## solid C19H46N3SbSi3 (SMILES CC(C)(C)[N]1[Sb]2[N](C(C)(C)C)[Si](C)(C)C([Si]1(C)C)[Si](C)(C)[N]2C(C)(C)C), P21/c molecular crystal with 4 formula units in the primitive unit cell
rev-vdW-DF2 results
mean Sb-N bond length: 2.093 Å
mean Si-N bond length: 1.748 Å
mean Si-C bond length: 1.892 Å
shortest intermolecular H-H contact: 2.14 Å
shortest intermolecular C-H contact: 2.74 Å
shortest intermolecular Si-H contact: 3.50 Å